Calculated properties

DFT-r2SCAN gives a near-interface Ge dangling bond with three Ge back-bonds at GeO2/Ge(001) (1.5 Å deep in Ge, measured from interface 2) (remark: one site in one model; one charge is only metastable; the same calculation in HSE06 failed its lab check on Si and SiC) a transition level above valence band of Ge (0/-1) of -0.17 eV.

DFT-HSE06 gives N substituting for the Ge atom at a dangling-bond site (three Ge back bonds) near the Al2O3/Ge(001) interface (distance from interface 2 0.5 Å, within Ge, underside (001) face adjoining Al2O3) (remark: one site in one model; this method missed its lab check) a transition level above valence band of Ge (0/-1) of 0.59 eV and a transition level above valence band of Ge (-1/-2) of 0.66 eV.